DFT results

Formula & Case & Functional & Remark & Result \\
\hline
rutile GeO$_{2}$ & vacancy–silicon defect pair ($\mathrm{V_{Ge}}$–$\mathrm{Si_{Ge}}$), charge -3, spin 1/2, about C1 symmetry, nucleus: Ge with 6 O at 1.86 to 1.91 Å, 4.37 Å from the atom with the most spin & HSE06 & - & nuclear quadrupole coupling constant C$_{Q}$ of ⁷³Ge 17.3 MHz; asymmetry of the EFG tensor 0.80; N↑ − N↓ in the atom's Voronoi cell 0.000 electrons \\
Sn-substituted InSb (F-43m, 1.56% Sn occupancy on the In site, 2.3×10²⁰ cm⁻³) & neutral dopants in a periodic supercell, lattice constants fixed at the undoped r2SCAN+rVV10 values, without SOC & LAK on r2SCAN geometries & not checked against measurements & shift of the valence band maximum on doping, referenced to the host atomic cores -0.018 eV; spectral weight P$_{Km}$(k) of the valence band edge state 100 %; projection of the VBM state onto Sn 0.2 %; shift of the conduction band minimum on doping, referenced to the host atomic cores -0.067 eV; CBM spectral weight 94 %; Sn-projected weight of the conduction-band edge 2.3 % \\
reaction IrCl(CO)3* → IrCl(CO)2* + CO* on Si-terminated IrSi(011) (axes b < a < c) precovered with 10.2 H per nm² & simulation cell of 1.57 nm² in the surface plane & harmonic transition-state theory on optB88-vdW//rev-vdW-DF2 & the same calculation in rev-vdW-DF2 missed its lab check on clean surfaces' barriers; the layer rearranges into a higher form than its reference, and a lower one may exist; may be too fast, as any rise to the separated fragments isn't counted & log10 k$_{fwd}$ (s⁻¹) at 200 °C 12.3; log10 k$_{fwd}$ (s⁻¹) at 300 °C 12.4; log10 k$_{fwd}$ (s⁻¹) at 400 °C 12.4; log10 of the reactive sticking coefficient at 300 °C, neglecting site blocking by the layer 0.0 \\
SiO2 on 4H-SiC(11-20) & Si atom (bonded to 3 O at 1.61 to 1.65 Å and 1 C at 1.82 Å; 1.3 Å from the defect's centre; 0.4 Å into the amorphous SiO2 from the interface) at a Si vacancy (charge -2; 0.7 Å into the 4H-SiC from the interface) in a stack & PBEsol ΔSCF on HSE06 geometries & atoms' shifts narrowly missed their lab check; one small model of the interface; atoms move off their sites; not converged with the cell's size; the frozen core made Si's shifts 12% too large in test molecules & ΔBE (Si 2p, same atom, with defect minus without) -0.10 eV; Si 2p core-level shift in the initial-state approximation, with respect to the same atom in the absence of the defect -0.64 eV; final-state (screening) contribution to the Si 2p binding energy shift relative to the same atom in the defect-free structure 0.54 eV \\
BH3 adsorbed on Rh(211) precovered with 5.6 Cl per nm² & 1.07 nm² cell & rev-vdW-DF2 & - & closest B(ads)–Rh(surf) contact 2.12 Å; closest H(ads)–Rh(surf) contact 1.78 Å; longest boron-hydrogen bond length in the adsorbate 1.49 Å \\
hydroxylated monoclinic HfO$_{2}$ ($\bar{1}$11) facet with 2.3 terminal OH and 2.3 μ-OH groups per nm² & surface Hf atom (bonded to 6 O, and to O of the adsorbate; 1.8 Å below the adsorbate-free surface's top heavy atom) beside the adsorbed product of the step O-Ta(NtBu)(NEt2)2* + H2O → O-Ta(NtBu)(NEt2)(OH)* + HNEt2 (earlier: Ta(NtBu)(NEt2)3 binds at O-H and loses NEt2 as HNEt2), surface coverage 0.76 nm⁻² & HSE06 ΔSCF on r2SCAN+rVV10 geometries & its lab check passed, but had no case like this; its calibration, in a metal, may not carry over; the product may have lower forms; less sure for a transition metal in a compound & BE(Hf 4f7/2) relative to E$_{vac}$ of the surface prior to adsorption (single-line experimental calibration) 21.42 eV \\
gas-phase reaction Hf(MeCp)2(CH3)2 + SiH(NH2)3 → HfH(MeCp)(CH3)2 + Si(NH2)3(cyclo[C(CH3)CHCHCHCH]) & second reactant: a molecular model of a hydride on nitride; surface modeled: silicon nitride & transition-state theory with Eckart tunneling on ωB97M-V//ωB97X-D3(BJ) & not checked against measurements; another of the model's groups binds in the highest saddle, which may lie too low & log10 of the fraction of collisions leading to reaction at 100 °C (high-pressure limit) -30.9; log10 of the fraction of collisions leading to reaction at 200 °C (high-pressure limit) -26.0; log10 of the fraction of collisions leading to reaction at 300 °C (high-pressure limit) -22.8; log10 of the fraction of collisions leading to reaction at 400 °C (high-pressure limit) -20.6 \\
MoO$_{2}$Cl$_{2}$ on fluorinated wurtzite ZnO(0001) (5.6 bridging F/nm²) & associative (non-dissociative) adsorption at 0.92 nm⁻² & RPBE-D3//r2SCAN+rVV10 & not checked against measurements; the slab has an unscreened polarization field; a bond of the surface opens & adsorption energy (negative if bound) -1.77 eV \\